Simulation summary

Task: estimate the r2SCAN+rVV10 result for the etch step (*Ge)GeBr3 + H2O(g) → *GeH + GeBr3(OH)(g) (H2O breaking the last Ge-Ge back bond) on Ge(111):H (1 H per top Ge) (1.25 nm² cell).
Answer: Ge-O distance at the transition state (a bond that the reaction forms) 1.95 Å, Ge-H distance at the transition state (a bond that the reaction forms) 2.05 Å, scissile O–H bond length in the transition structure 1.06 Å, scissile Ge–Ge bond length in the transition-state geometry 3.63 Å and TS imaginary frequency (lower bound) 220 1/cm